Computed values

DFT (r2SCAN) predicts that Y₂B₅ [P2₁/c, #14] has an elastic constant (C46) of -7.8 GPa.
r2SCAN+rVV10 gives dibenzotetrathiafulvalene (C₁₄H₈S₄) [Cc, #9] an elastic constant (C11) of 48.5 GPa, an elastic constant (C12) of 3.4 GPa, an elastic constant (C13) of 0.1 GPa, an elastic constant (C22) of 21.5 GPa, an elastic constant (C23) of 10.0 GPa and an elastic constant (C33) of 15.3 GPa.
DFT (r2SCAN) gives Zr2Cr2Si2C [C2/m] an elastic constant (C46) of 9.6 GPa.
r2SCAN+rVV10 predicts that CaY₂ScBi₄ [P2/m, #10] has an elastic constant (C11) of 84.8 GPa, an elastic constant (C12) of 32.7 GPa, an elastic constant (C13) of 44.3 GPa, an elastic constant (C22) of 84.1 GPa, an elastic constant (C23) of 45.8 GPa and an elastic constant (C33) of 72.9 GPa.
DFT (r2SCAN) predicts that RhPdGe₂ [Pmc2₁, #26] has an elastic constant (C11) of 160 GPa, an elastic constant (C12) of 129 GPa, an elastic constant (C13) of 147 GPa, an elastic constant (C22) of 229 GPa, an elastic constant (C23) of 106 GPa and an elastic constant (C33) of 264 GPa.
DFT (r2SCAN) predicts that SrZnGa [C2/m] has an elastic constant (C46) of 7.0 GPa.
DFT (r2SCAN) predicts that Rb₅Co₂O₄ [P1̄, #2] has an elastic constant (C11) of 43.5 GPa, an elastic constant (C12) of 25.6 GPa, an elastic constant (C13) of 27.6 GPa, an elastic constant (C22) of 47.3 GPa, an elastic constant (C23) of 14.0 GPa and an elastic constant (C33) of 36.9 GPa.
r2SCAN+rVV10 gives C2H12O4S [P21/c] an elastic constant (C44) of 6.6 GPa, an elastic constant (C55) of 5.7 GPa, an elastic constant (C66) of 7.7 GPa, an elastic constant (C15) of 0.6 GPa, an elastic constant (C25) of -2.3 GPa and an elastic constant (C35) of 1.5 GPa.